| compound | space group | case | functional | remark | result |
|---|---|---|---|---|---|
| amorphous In-Ga-Zn oxide (In:Ga:Zn = 1:1:2) | - | O atom (bonded to 1 In and 2 Zn; to 2 In and 2 Zn without the defect; 3.56 Å from the defect) at an O vacancy holding one H (charge -1; as H on metal; the missing O was bonded to 2 In and 2 Zn; nearest metals Zn at 1.7 Å, Zn at 2.0 Å, In at 2.1 Å, In at 2.1 Å and In at 3.1 Å) | DFT-r2SCAN | such values missed their lab check; a learned potential made the glass; it may ionize in a larger cell; metals trap two of the electrons, and in HSE06 such forms are almost never as stable as charge +1 | ¹⁷O quadrupolar coupling constant C_Q -3.85 MHz; ηQ 0.47 |
| amorphous phase of In-Ga-Zn-O with 1:4:1 cation stoichiometry | - | Ga atom (neighbours O at 1.89, 1.93, 1.98, 1.99 and 2.00 Å; nearest metal Ga at 2.86 Å; 2.42 Å from the defect) at interstitial H (charge +1; as a hydroxyl; nearest metals Ga at 2.4 Å, In at 2.8 Å, Ga at 2.8 Å, Ga at 3.0 Å and In at 3.1 Å) | DFT-r2SCAN | not checked against measurements; a learned potential made the glass; without the cell's charged background, about 0.2 eV higher per unit of positive charge; with the core hole its sign may differ | initial-state Ga 1s core-level shift (CLS) from the mean Ga binding energy in the defect-free film 0.22 eV; initial-state Ga 1s core-level binding energy shift relative to the same atom in the defect-free structure 0.26 eV |
| fragmentation of surface-bound SiH3N(CH3)2 into N(CH3)2 and SiH3 adsorbates on Si-terminated Mo3Si(110) after preadsorption of 17.7 × 10¹⁴ Mo atoms/cm² | - | in-plane cell area 1.35 nm² | RPBE//rev-vdW-DF2 | it may split as it lands; further bonds break past the saddle | intrinsic activation energy of the surface step, from the adsorbed reactant 0.11 eV |
| monoclinic hafnium oxide | P2_1/c, No. 14 | N_{O}-Nb_{Hf} associate, ground-state configuration in each charge state | DFT-r2SCAN | its two charges lie on unlike sites or axes; not checked against measurements | (0/-1) CTL above the VBM 3.68 eV; pressure derivative of the (0/-1) level position above the valence-band maximum 21 meV/GPa; pressure dependence of the (0/-1) level depth below EC, d(EC − ET)/dP -15 meV/GPa |
| bare β-Ga2O3(010) | - | ordered monolayer of the carboxylic acid C11H5F17O2 (R-COOH → RCOO* + H*, R = 1H,1H,2H,2H-perfluorodecyl, H* on a surface anion), molecules packed at 1.46 per nm², 1 to a cell | BEEF-vdW on rev-vdW-DF2 geometries | this kind of calculation missed its lab check; such changes were mostly too negative | work function shift relative to the uncoated surface, from the vacuum potential step in the absence of band bending -0.66 eV |
| IGZO (InGaZnO4) | P2/m, No. 10 | Si_{Ga}-F_{i} associate, ordered-cation model, N↑ − N↓ equivalent to 2 μB at q = +2 and 1 μB at q = +1 | HISS | the same atoms are lower as another defect; the pair isn't bound at some charges; such values missed their lab check | 0 K emission peak width (FWHM) for capture of a CBM electron by the +2 charge state 0.54 eV |
| α-quartz silica | P3_221, No. 154 | B_{i} center, μ_tot(q = 0) = 1 μB, μ_tot(q = -1) = 0 μB, q = 0 in a metastable atomic configuration | DFT-r2SCAN | one charge is never the lowest (negative U) | mass-weighted atomic displacement between the relaxed 0 and -1 charge states 7.08 amu^½ Å; max. atomic displacement, 0/-1 1.28 Å |
| divanadium nitride (V2N) | P-31m, No. 162 | Sn diffusion via vacancies, occupying the V lattice site, associated with a missing V atom | optB86b-vdW on r2SCAN geometries | not checked against measurements; activation energies built on it missed their lab check | activation energy for migration in the [001] direction 3.65 eV; upper bound on the migration barrier for three-dimensional diffusion 3.65 eV; energy of the highest solute–vacancy exchange transition state above the lowest-energy solute–vacancy pair 3.59 eV |